Simulation summary

hybrid DFT (HSE06) run on Rh4Cu (I4/m) finished: theoretical E_gap = 0.00 eV
LC-ωPBE run on cubic BaSrSn (#216) finished: theoretical E_gap = 4.61 eV